DFT results

According to PBEsol on HSE06 geometries, a Ga dangling bond (backed by three As) with Si in place of the Ga (charge +2; 1.4 Å into the In0.5Ga0.5As from the interface; nearest its centre are Si at 0.0 Å, As at 2.3 Å and As at 2.3 Å) in a stack of Al2O3 on In0.5Ga0.5As(110) (remark: atoms' shifts narrowly missed their lab check; one small model of the interface; the alloy is an ordered stand-in) has a mean defect-induced chemical shift of the indium 3d binding energy (initial state, 2 atoms at 4.2 Å from the defect centre) of 0.51 eV, an initial-state O 1s binding energy shift due to the defect, for a single atom 4.2 Å from the defect centre of 0.32 eV, a mean defect-induced chemical shift of the arsenic 3d binding energy (initial state, 2 atoms at 4.3 Å from the defect centre) of 0.44 eV, an initial-state O 1s binding energy shift due to the defect, for a single atom 4.4 Å from the defect centre of 0.37 eV, an initial-state As 3d binding energy shift due to the defect, for a single atom 4.5 Å from the defect centre of 0.39 eV and an initial-state O 1s binding energy shift due to the defect, for a single atom 4.6 Å from the defect centre of 0.38 eV.